According to r2SCAN+D3(BJ), AgGaCl3Br (P1, #1) (remark: doubtful: it includes the strain energy of another functional's geometry) has a formation energy from the elements of -1.07 eV atom⁻¹.
According to r²SCAN, LuAlTa2O8 (Imm2, #44) has a formation energy from the elements of -3.29 eV atom⁻¹.
At the PET-OMat-S+D3(BJ) (machine-learned potential) level, Ga4AlN5 (I-4, #82) shows a formation energy from the elements of -0.80 eV atom⁻¹.
At the r2SCAN+D3(BJ) level, Rb2PdF2Br2 (Pmm2, #25) shows a formation energy from the elements of -1.93 eV atom⁻¹.
At the mBEEF level, ReRh2 (Cmcm) shows a formation energy from the elements of -0.18 eV atom⁻¹.
At the r2SCAN+D3(BJ)-ATM level, In3GaAlP5 (Cm) (remark: doubtful: it includes the strain energy of another functional's geometry) shows a formation energy from the elements of -0.46 eV atom⁻¹.
According to GGA-PBEsol, Ba2NiTeO6 (Fm-3m, #225) (remark: not the ground state) has a formation energy from the elements of -1.87 eV atom⁻¹.
At the mBEEF level, Ti2PdN (P63/mmc) shows a formation energy from the elements of -1.23 eV atom⁻¹.
According to r²SCAN, In7AlAs8 (R3m, #160) has a formation energy from the elements of -0.41 eV atom⁻¹.
At the HSE06+D3(BJ) level, TlGaSSe (R3m) shows a formation energy from the elements of -0.45 eV atom⁻¹.
At the RPA@r2SCAN level, Li2LaGaO4 (I-42m, #121) shows a formation energy from the elements of -2.64 eV atom⁻¹.
At the optB88-vdW level, Ag5In (P-62m) shows a formation energy from the elements of -0.02 eV atom⁻¹.